Calculated properties

Crystal  Symmetry  Functional  Result
K3Tl3AgBr8  C2/m  r2SCAN+rVV10  computed minimum direct band gap 0.15 eV; computed fundamental gap including spin–orbit effects 0.09 eV
SrPdAgSi2  I-4m2  DFT-r2SCAN  plasma energy ħω_p 5.32 eV; rms band velocity at the Fermi level 7.19 ×10⁵ m/s; resistivity–mean free path product (ρλ) 13.0 ×10⁻¹⁶ Ω m²; lowest free-carrier plasma energy 4.86 eV; ħω_p (max) 6.13 eV; figure of merit ρλ along the optimal transport axis 10.1 ×10⁻¹⁶ Ω m²
Au3GaBi2  Imm2  DFT-HSE06  computed band gap E_g 0.0 eV
Ag2ZrS3  C2/m  DFT-r2SCAN  m*_h,b 0.85 mₑ; effective mass of holes in a direction inclined at 17° to [10−1] 2.2 mₑ; effective mass of holes in a direction inclined at 32° to [101] 13 mₑ
Sr4Se3  R-3m  r2SCAN+rVV10  electronic DOS at the Fermi energy 0.20 per eV per atom
Cs3Rb3Bi2  P3m1  r2SCAN+rVV10  energy above hull (E_hull) 25 meV/atom; cohesive energy of the solid 1.74 eV/atom; ρ_calc 4.20 g/cm3; formation energy with SOC -0.502 eV/atom
Ni4Rh3Cu  I4/mmm  DFT-r2SCAN  interband contribution to ε_2 at 0.5 eV 131; interband contribution to ε_2 at 0.75 eV 112; interband contribution to ε_2 at 1 eV 64; interband contribution to ε_2 at 1.25 eV 51; interband contribution to ε_2 at 1.5 eV 40; interband contribution to ε_2 at 2 eV 26
CsRbZn2As2  P-3m1  r2SCAN+rVV10  electron DOS mass m_de 0.14 mₑ; effective density of states at the conduction band edge at 300 K 1.3e+18 per cm³; gap to the next-higher conduction band 0.54 eV; m_h 0.41 mₑ; effective hole mass for density of states calculations 1.2 mₑ; N_V (300 K) 3.2e+19 per cm³
AgReCl4  P-1  DFT-HSE06  computed minimum direct band gap 2.56 eV
HfPtAl  P-62c  DFT-r2SCAN  average Bader volume of Hf 13.6 Å3; average Bader volume of Pt 30.4 Å3; average Bader volume of Al 8.1 Å3
Zr3Fe2Co  P4/mmm  DFT-r2SCAN  Zr-4d N(E_F) per eV per Zr atom 0.43; Fe-3d N(E_F) per eV per Fe atom 1.07; Co-3d N(E_F) per eV per Co atom 0.30
Cs2ScInTe4  Fddd  r2SCAN+rVV10  E_form -1.1 eV/atom
AgBi3O6  Cmc2_1  DFT-r2SCAN  interband contribution to ε_2 at 0.5 eV 17; interband contribution to ε_2 at 0.75 eV 20; interband contribution to ε_2 at 1 eV 4.8; interband contribution to ε_2 at 1.25 eV 4.1; interband contribution to ε_2 at 1.5 eV 2.6; interband contribution to ε_2 at 2 eV 3.6
Ag3Fe(AsO4)2  C2/m  r2SCAN+U  stiffness matrix element C11 158 GPa; stiffness matrix element C12 70.0 GPa; stiffness matrix element C13 98.7 GPa; stiffness matrix element C22 170 GPa; stiffness matrix element C23 63.2 GPa; stiffness matrix element C33 140 GPa
RbNaPaBr6  P-31c  r2SCAN+rVV10  Rb 4p electron count per atom (filled states) 6.0; Rb 4p-band center vs. VBM (occupied states) -11.11 eV; Pa 6d electron count per atom (filled states) 2.2; Pa 5f electron count per atom (filled states) 1.8; Pa 5f-band center vs. VBM (occupied states) -1.30 eV; Br 4p electron count per atom (filled states) 5.4
Ti4AlSnN2  P-6m2  DFT-r2SCAN  interband contribution to ε_2 at 3 eV 13; interband contribution to ε_2 at 5 eV 12
La4Zr3O12  P-1  DFT-r2SCAN  stiffness matrix element C45 7.7 GPa; stiffness matrix element C46 2.5 GPa; stiffness matrix element C56 6.8 GPa
C11H16Cu3N6OS3  P-1  r2SCAN+rVV10  ρ_calc 2.02 g/cm3
SrCuAl3  I4mm  DFT-r2SCAN  magnitude of C_Q(Cu) 3.90 MHz; highest NQR transition frequency for Cu 1.95 MHz
K2PaUSe4  P2/m  r2SCAN+rVV10  electronic DOS at the Fermi energy 0.35 per eV per atom
Ba4Se3Br  I4/mmm  r2SCAN+rVV10  interband contribution to ε_2 at 0.5 eV 2.6; interband contribution to ε_2 at 0.75 eV 0.62; interband contribution to ε_2 at 1 eV 0.24; interband contribution to ε_2 at 1.25 eV 0.09; interband contribution to ε_2 at 1.5 eV 0.08; interband contribution to ε_2 at 2 eV 0.02
Rh2ZnIn  P4/mmm  DFT-r2SCAN  absorption cross section per particle volume (C_abs/V) for a small sphere immersed in water, 400 to 700 nm 18 μm²/μm³; absorption cross section per particle volume (C_abs/V) for a small sphere immersed in water, 700 to 1350 nm 6.9 μm²/μm³
C6H10Cl2Cu2N2O2  C2/c  r2SCAN+rVV10  electron effective mass along b 2.0 mₑ; electron effective mass at 15° from [101] 6.4 mₑ; electron effective mass at 26° from [10−1] 22 mₑ
Ta2Nb6Mo  P-1  DFT-r2SCAN  interband contribution to ε_2 at 0.5 eV 77; interband contribution to ε_2 at 0.75 eV 23; interband contribution to ε_2 at 1 eV 13; interband contribution to ε_2 at 1.25 eV 13; interband contribution to ε_2 at 1.5 eV 15; interband contribution to ε_2 at 2 eV 19